DFT results

HSE06-D3(BJ)//r2SCAN+rVV10 with a CCSD(T) cluster correction predicts that the etch step (*O)3SiH + HF(g) + H2O(g) → (*O)3SiF + H2(g) + H2O(g) (HF replacing H, with H2O as the proton's relay) on α-cristobalite SiO₂ cut along the (101) plane and hydroxylated to 4.9 Q³ Si–OH groups per nm² (in-plane cell area of 1.63 nm²) (remark: r2SCAN+rVV10 missed its lab check on barriers) has an activation barrier (from the adsorbed state) of 1.57 eV, a transition-state energy (relative to the separated reactants) of 0.37 eV and a reverse barrier (from the adsorbed products) of 2.52 eV.